DFT results

Q: What does PET-MAD-S 1.6+D3(BJ) (machine-learned potential) give for diantimony tritelluride (R3̄m) (-1% biaxial strain in the (0001) plane)?
A: The strain energy is 1.267 meV atom⁻¹ and the average in-plane normal stress (+ tensile, − compressive) is -0.644 GPa.